BaSrAg<sub>2</sub>Te<sub>2</sub>F<sub>2</sub> (space group P4mm, tetragonal), potassium-for-barium substitution, in the growth that favours it most by r2SCAN with HSE06 band edges -> formation energy with Fermi level at valence band top (charge 0) 0.64 eV, formation energy with Fermi level at valence band top (charge -1) 0.71 eV
K2Te3 (space group Pnma), Se on Te's site, site 4c at 0.02 0.25 0.7, in the growth that favours it most by r2SCAN+rVV10 with HSE06 band edges -> formation energy with Fermi level in mid gap 0.10 eV
wurtzite ZnO (space group P63mc), Li on Zn's site next to S on O's site by r²SCAN -> metastable transition level above valence band (0/-1) 0.20 eV
Ba-Pd-Cu compound Ba<sub>6</sub>PdCu (space group P-31c, trigonal), (10-11)-oriented surface, Ba-terminated, with Ba, Ba and Pd beneath by r²SCAN -> work function 2.3 eV
scheelite-type YTaO<sub>4</sub>, oxygen vacancy by r2SCAN with HSE06 band edges (remark: further charges may be stable) -> transition level above valence band (+2/+1) 3.45 eV, transition level below conduction band (+2/+1) 2.60 eV, transition level above valence band (+1/0) 4.03 eV, transition level below conduction band (+1/0) 2.03 eV
BaMg<sub>2</sub>(PO<sub>4</sub>)<sub>2</sub> (space group R-3, rhombohedral), (0001)-oriented surface, terminated by half a layer of Ba, with O beneath, from the bulk band edges by r²SCAN -> ionization energy 5.3 eV
GaAl3Sb4 (space group P-43m), Al vacancy by HSE06 (remark: further charges may be stable) -> transition level above valence band (+1/-1) 0.42 eV, transition level below conduction band (+1/-1) 0.71 eV, transition level above valence band (-1/-2) 0.62 eV, transition level below conduction band (-1/-2) 0.50 eV, transition level above valence band (-2/-3) 0.81 eV, transition level below conduction band (-2/-3) 0.31 eV
Ag<sub>3</sub>TaTe<sub>2</sub>Se<sub>2</sub> (space group Cmm2, orthorhombic), (001)-oriented surface, terminated by half a layer of Ag, with 2 Se beneath, from the bulk band edges by HSE06 -> ionization energy 4.5 eV